Computed values

[PBEsol] YTc4Si2 in Cmmm: ΔEf = -0.5 eV per atom
[HSE06] AlMg₂LiSe₄ in I-42m, temperature: 300: lattice part of the thermal conductivity parallel to c at room temperature (Boltzmann transport theory, HSE06 hybrid DFT) = 13.16 W/(m·K)
[r²SCAN] TaTi₂MgLiC₂O₃(01-13) slab in P3m1: surface energy = 1.3 J/m2
[r²SCAN] SnAgSc(111) slab in F-43m: surface energy = 1.3 J/m2
[HSE06] CsTaB₂O₆ in R-3m: calculated smallest valence-to-conduction band separation at the same k-point = 4.56 eV, bandgap calculated with spin–orbit coupling (SOC) = 4.52 eV
[r2SCAN+rVV10] Sc₃LiS₄(01-15) slab in R-3m: work function = 3.2 eV
[r2SCAN+rVV10] AgBS2 in I-42d: net spin moment = 0.0 μ_B/atom
[r²SCAN] WV₂HfSrO₁₁ in Cc: density ρ = 5.07 g cm⁻³, energy relative to competing phases = 18 meV atom⁻¹, cohesive energy Ec = 6.43 eV per atom
[r²SCAN] Al₄Ba in I4/mmm: shear modulus of elasticity = 37 GPa, Young's modulus of elasticity = 91 GPa
[PBEsol] Nb₂SiS in P-6m2: net spin moment = 0.0 μ_B/atom
[r2SCAN, with independent particles] W3N in R-3c: extinction coefficient κ of the film at a wavelength of 365 nm = 2.73, index of refraction of the film at 365 nm = 3.42
[r2SCAN+rVV10, for the best-conducting or the mean polarisation] La₃SrTe₄ in Pm-3m (remark: above a zero of ε1 at 1.81 eV that is too damped to count): first plasmon energy Ep (best-conducting or mean polarisation) = 10.32 eV
[r²SCAN] monoclinic MoO2 in P21/c: density ρ = 6.46 g cm⁻³, energy relative to competing phases = -106 meV atom⁻¹, cohesive energy Ec = 5.87 eV per atom, density of states at the Fermi level = 0.16 per eV per atom; vs observed: density = 6.47 g/cm³ (distorted rutile), cohesive energy = 6.03 eV per atom (atomization enthalpy at 298 K, from measured heats, thermochemical cycle)
[phonons alone in r2SCAN, at 300 K] Na₄F in R-3m: electronic mean free path ℓ at room temperature from r²SCAN, with any spin–orbit coupling correction included = 42.4 nm, phonon contribution to the electrical resistivity at room temperature at the r2SCAN level, with any spin-orbit coupling (SOC) correction included = 4.32 μΩ cm
[r²SCAN] BeNbZrB₃ in P3m1: density ρ = 6.12 g cm⁻³, energy relative to competing phases = 56 meV atom⁻¹, cohesive energy Ec = 6.58 eV per atom, density of states at the Fermi level = 0.11 per eV per atom
[r2SCAN+rVV10] CsRbGa2O4 in Pbca: atomic volume = 17 Å³/atom
[Meep, on r2SCAN with the gap of G0W0@r2SCAN] La₂SrSe₄ in I-42d, gap: G0W0, wavelength: 248, period: 100, width: 30, height: 150: extinction ratio of the wire grid at 248 nm = 44.5 dB, WGP transmittance at 248 nm = 35 %
[r²SCAN] Cs3NaW2O6S2 in P-3m1: calculated band gap = 3.9 eV
[r²SCAN] Lu₃CaCO₃ in Pm-3m: polarised reflectance contrast ΔR at 555 nm = 0 points
[r²SCAN] ScYTe₃Se in P-1: density ρ = 5.56 g cm⁻³, energy relative to competing phases = 78 meV atom⁻¹, cohesive energy Ec = 4.29 eV per atom
[r²SCAN] α-SrBr₂: energy of the next band above the CBM at the same k-point, relative to the CBM = 0.58 eV, smallest energy separation to the next band among states near the valence band maximum = 0.00 eV, hole effective mass in the lightest direction = 1.88 m0, hole effective mass in the heaviest direction = 7.30 m0, splitting between the spin-up and spin-down valence band maxima = 0.00 eV, VB1–VB2 splitting at the VBM = 0.09 eV
[Boltzmann equation in r2SCAN+rVV10] Sn₅TeS₄ in Cmc2₁, temperature: 300: κl,avg (300 K, phonon BTE, r2SCAN) = 1.32 W/(m·K), lowest directional κL at room temperature (r2SCAN, phonon BTE) = 0.78 W/(m·K), κL,max/κL,min at room temperature (r2SCAN, BTE) = 2.44, mean ratio of phonon line width to phonon frequency at room temperature (DFT-BTE, r2SCAN) = 2.35 %, r2SCAN BTE coherent share of κ_lat at room temperature = 14.31 %
[r²SCAN] Ag₃Li₂ in I4/mmm: ΔEf = -0.1 eV per atom
[r2SCAN+rVV10] cubic NbBaO₃: net spin moment = 0.0 μ_B/atom